DFT results

At the r2SCAN meta-GGA level, Ru2Y2B2C (C2/m) shows an elastic tensor component C44 of 61.3 GPa, an elastic tensor component C55 of 77.5 GPa, an elastic tensor component C66 of 64.4 GPa, an elastic tensor component C15 of 12.5 GPa, an elastic tensor component C25 of 12.3 GPa and an elastic tensor component C35 of -22.3 GPa.
According to r2SCAN+rVV10, AlGa2Te3 (C2/m) has an elastic tensor component C46 of 8.6 GPa.
At the r2SCAN meta-GGA level, beta-Sn2P2O7 shows an elastic tensor component C11 of 45.7 GPa, an elastic tensor component C12 of 9.9 GPa, an elastic tensor component C13 of 11.0 GPa, an elastic tensor component C22 of 41.9 GPa, an elastic tensor component C23 of 3.1 GPa and an elastic tensor component C33 of 43.5 GPa.
According to r2SCAN meta-GGA, AlMnCrTi (F-43m) has an elastic tensor component C11 of 229 GPa, an elastic tensor component C12 of 94.7 GPa and an elastic tensor component C44 of 119 GPa.
According to r2SCAN+rVV10, Sb3AsS6 (Pmc21) has an elastic tensor component C44 of 14.7 GPa, an elastic tensor component C55 of 10.2 GPa and an elastic tensor component C66 of 31.1 GPa.
At the r2SCAN meta-GGA level, Zn3Pt12Rh (P4/mmm) shows an elastic tensor component C11 of 320 GPa, an elastic tensor component C12 of 206 GPa, an elastic tensor component C13 of 204 GPa, an elastic tensor component C33 of 322 GPa, an elastic tensor component C44 of 102 GPa and an elastic tensor component C66 of 104 GPa.
According to r2SCAN meta-GGA, Ca3Al2As4 (Pnnm) has an elastic tensor component C11 of 52.5 GPa, an elastic tensor component C12 of 35.8 GPa, an elastic tensor component C13 of 31.9 GPa, an elastic tensor component C22 of 113 GPa, an elastic tensor component C23 of 34.7 GPa and an elastic tensor component C33 of 125 GPa.
According to r2SCAN meta-GGA, cuspidine-type Sr4Si2O7F2 has an elastic tensor component C11 of 143 GPa, an elastic tensor component C12 of 59.5 GPa, an elastic tensor component C13 of 47.0 GPa, an elastic tensor component C22 of 130 GPa, an elastic tensor component C23 of 48.2 GPa and an elastic tensor component C33 of 127 GPa.